With HSE06 ΔSCF on r2SCAN geometries, we obtain for a Zn atom (neighbours O at 1.98, 1.99 and 2.01 Å; H at 1.73 Å; nearest metal Ga at 3.13 Å; 1.73 Å from the defect) at interstitial H (charge -1; as H on metal; nearest metals Zn at 1.7 Å, Zn at 1.8 Å, Zn at 3.5 Å, Ga at 3.6 Å and In at 3.7 Å) in amorphous InGaZnO4 with a low mass density of 5.24 g cm⁻³ (remark: not checked against measurements; a learned potential made the glass; usually not the lowest form at this charge; includes a lasting rearrangement of the glass; without the cell's charged background, about 0.2 eV higher per unit of positive charge) a Zn 2p chemical shift in binding energy, referenced to the average of all Zn sites in the defect-free film of -0.58 eV.